Simulation summary

At the HSE06 level, PdPt2In3 in P-3m1 shows an electronic DOS in a window of about ±0.4 eV centered on the Fermi energy of 0.269 states/eV per atom, a maximum zone-centre vibrational frequency of the computational cell of 149.9 1/cm and an energy relative to the composition-weighted average of PdIn and PtIn in their Pm-3m forms of -20.65 meV per atom.